Computed values

We ran r2SCAN+rVV10 on KAsTe2 (R-3m) and found that its net magnetization is 0.00 μB/atom.
We ran r²SCAN on Gd2MnFeC4 (Pm) (remark: the magnetic order is undecided) and found that its net magnetization is 1.24 μB/atom.